First-principles data

rhombohedral BiCuP2Se6 (space group R-3) was studied in r2SCAN+SOC (remark: The undoped crystal's own electrons and holes change the coefficient by 10 μV/K or more up to 10¹⁸ per cm³ at 900 K, and the second set's often at heavier doping and lower temperature too. Those values hang on the gap, and on giving electrons and holes the same relaxation time. r2SCAN usually makes a gap too narrow. HSE06 gives these bands a gap of 1.61 eV), where its intrinsic Seebeck coefficient at 900 K equals -275 μV/K. Within r2SCAN+SOC, monoclinic BaAgAuGeSe4 (space group C2) (remark: The undoped crystal's own electrons and holes change the coefficient by 10 μV/K or more up to 10¹⁸ per cm³ at 600 K and up to 10¹⁹ at 900 K, and the second set's often at heavier doping and lower temperature too. Those values hang on the gap, and on giving electrons and holes the same relaxation time. r2SCAN usually makes a gap too narrow. HSE06 gives these bands a gap of 0.81 eV) is found to have a S (undoped, third-best conducting axis, 300 K) of -130 μV/K, a S (undoped, third-best conducting axis, 600 K) of -77 μV/K and a S (undoped, third-best conducting axis, 900 K) of -63 μV/K.